DFT results

LiCuP2 [C2/m] by PBEsol -> bulk modulus 40 GPa
Ta8Zr3Nb [C2/m] by PBEsol -> bulk modulus 159 GPa
Hf2PtSe4Te2 [Cm] by PET-MAD-S 1.6+D3(BJ) (machine-learned potential) -> bulk modulus 33 GPa
Sc4As3S [Cmmm] by PBEsol -> bulk modulus 96 GPa
TaVGa [Imma] by HSE12s -> bulk modulus 201 GPa
Sr2Ir2GaSi [P4mm] by PET-OMAD-S (machine-learned potential) -> bulk modulus 34 GPa
ordered Ga0.2Al0.8N [I-4] by HISS -> bulk modulus 222 GPa
NaLiSO4 [I-4] by LDA -> bulk modulus 48 GPa
Pt3TeSSe4 [Cm] by rVV10 -> bulk modulus 51 GPa
Mg4IrAuIn2 [P-6m2] by MACE-MPA-0 (machine-learned potential) -> bulk modulus 71 GPa
ordered Hg0.25Zn0.75S0.25Te0.75 [P3m1] by PBEsol -> bulk modulus 50 GPa
SnTeSe4 [C2/m] by rVV10 -> bulk modulus 33 GPa
W3Ta2C5 [P-6m2] by PBEsol -> bulk modulus 365 GPa
Pd2PtAl3 [P4/mmm] by PET-OMat-S (machine-learned potential) -> bulk modulus 158 GPa
LaMo2Si2C [P4/mmm] by PET-OMAD-S (machine-learned potential) -> bulk modulus 159 GPa
ZrMn4Cu [F-43m] by SevenNet-l3i5 (machine-learned potential) -> bulk modulus 200 GPa